Compound & Space group & Case & Functional & Migration barrier in all three directions [eV] \\
\hline
La4Ni3O8 & I4/mmm & La migration by the vacancy mechanism, charge: 3, path: the easiest that leads in all three directions & r²SCAN+U on a learned potential's paths & 4.71 \\
Ba₄Nb₂O₉ & No. 176 & Ba vacancy migration, ion charge: 2, path: the easiest that leads in all three directions & r²SCAN on a learned potential's paths & 1.08 \\